Simulation summary

V6CuPd (Pm-3) | PBEsol (remark: doubtful) | electrical resistivity at 300 K 158.9 μΩ-cm
BaAgCu (P-6m2) | r2SCAN | electrical resistivity at 300 K 14.4 μΩ-cm
TiNb2B4 (Immm) | PBEsol | electrical resistivity at 300 K 8.9 μΩ-cm
Hf$_2$V$_3$Cu (R-3m) | PBEsol (remark: doubtful) | electrical resistivity at 300 K 84.2 μΩ-cm
Ta₂WMoAs₄ (Amm2), lattice parameters set to Ta₂WMoP₄ values | r2SCAN | electrical resistivity at 300 K 14.9 μΩ-cm
Y3ScC2Te2 (P3m1) | r2SCAN (remark: doubtful) | electrical resistivity at 300 K 122.5 μΩ-cm
Lu2AlSi2 (Immm) | PBEsol | electrical resistivity at 300 K 21.0 μΩ-cm
YPdGa$_2$Al$_4$ (P4/mmm) | PBEsol | electrical resistivity at 300 K 21.1 μΩ-cm
Al (Fm-3m), +3.38% shear strain between [001] and [110] | PBEsol | electrical resistivity at 300 K 2.4 μΩ-cm; vs experiment: unstrained Al (Fm-3m): resistivity = 2.65 μΩ cm (bulk metal)
BaAuGa$_3$ (I4mm) | PBEsol | electrical resistivity at 300 K 21.5 μΩ-cm
LaCu$_2$Zn$_3$ (P6/mmm) | r2SCAN | electrical resistivity at 300 K 18.8 μΩ-cm
BaPdAs (P-6m2) | r2SCAN (remark: doubtful: two programs disagree under PBEsol) | electrical resistivity at 300 K 32.1 μΩ-cm
BaMg$_2$AgZn (I4mm) | r2SCAN | electrical resistivity at 300 K 22.9 μΩ-cm
Nb$_4$GeC$_2$Sb (P-6m2) | PBEsol | electrical resistivity at 300 K 24.9 μΩ-cm
Rh$_3$Al$_2$In (P4/mmm) | r2SCAN | electrical resistivity at 300 K 6.2 μΩ-cm
BaZn2InSn (I-4m2), on the lattice of BaAu2InSn | PBEsol | electrical resistivity at 300 K 22.2 μΩ-cm
HfZr$_2$C$_2$ (R-3m) | PBEsol | electrical resistivity at 300 K 18.4 μΩ-cm
HfZrTi2N2 (Pm) | PBEsol | electrical resistivity at 300 K 29.5 μΩ-cm
dimolybdenum carbide (Mo$_2$C) (P-3m1), keeping the Ta$_2$C lattice | r2SCAN | electrical resistivity at 300 K 20.3 μΩ-cm; vs experiment: unstrained Mo2C (hexagonal, P63/mmc): resistivity = 71 μΩ cm
Au$_3$Zn (P4/mmm) | r2SCAN | electrical resistivity at 300 K 7.4 μΩ-cm
tantalum disilicide (TaSi$_2$) (P4/nmm) | PBEsol | electrical resistivity at 300 K 20.7 μΩ-cm; vs experiment: TaSi2 (P6222): resistivity = 46 μΩ cm (silicide on bulk Si)
SrPdAuAg (I-4m2), keeping the CaPdAuAg lattice | PBEsol | electrical resistivity at 300 K 6.9 μΩ-cm
CaCuAgSi$_2$ (I-4m2) | r2SCAN | electrical resistivity at 300 K 8.7 μΩ-cm
CaHfNi$_2$ (P4/mmm) | r2SCAN | electrical resistivity at 300 K 13.6 μΩ-cm